- FePt$_2$Sn$_4$ (space group P-1), nickel at the iron position (Ni$_{Fe}$), 1 out of 4: DFT-r2SCAN lattice constant a 4.296 Å, lattice constant b 4.311 Å, lattice constant c 9.401 Å, mean distance from the doped site to its 8 nearest neighbours 2.690 Å, change in volume per atom -0.669 %